Q: What does r2SCAN meta-GGA give for Pb substituting for Ga in InGa4Sb5 [I-4] (1 in 12)?
A: The cell length a is 9.921 angstrom, the c is 6.279 angstrom, the average distance from the dopant site to its 4 nearest neighbors is 2.940 angstrom and the relative variation of the volume per atom is 3.008 %.

Q: What does r2SCAN meta-GGA give for tantalum-site tin (Sn_{Ta}) in fergusonite yttrium orthotantalate [C2/c] (1 in every 4 substituted)?
A: The cell length a is 7.047 angstrom, the b lattice parameter is 10.96 angstrom, the c is 5.099 angstrom, the average distance from the dopant site to its 4 nearest neighbors is 1.998 angstrom and the relative variation of the volume per atom is 0.832 %.